First-principles data

ordered Cs1.5Na0.5Re3C3N3S4 (space group Pmna) by r2SCAN -> electron density-of-states effective mass 6.2 m₀, N_C (300 K) 3.9e+20 cm^-3, energy difference between the first and second conduction bands 0.00 eV, effective mass of a hole (m*_h) 26 m₀, m_h* (DOS) 12 m₀, effective valence band density of states (300 K) 1.1e+21 cm^-3